Simulation summary

1. ScZrTi2P2 (I4mm), neutral Va_P defect (next to 4 Sc, 4 Ti and 1 Zr), supercell size: 30 atoms, reference: pure elements: r2SCAN+D3(BJ) formation energy 5.3 eV
2. IrCo3Si2 (Pmc2_1), neutral Co_Ir defect, supercell size: 24 atoms, reference: pure elements: GGA-PBEsol formation energy 0.0 eV
3. Mg2Sc2Pd (I4/mmm), neutral Mg_Pd defect, supercell size: 25 atoms, reference: pure elements: GGA-PBEsol formation energy 1.8 eV
4. BeAl2Te4 (I-4), neutral Xe interstitial, 35-atom cell, from the pure elements: HSE (remark: doubtful: it includes the strain energy of another functional's geometry) formation energy 4.9 eV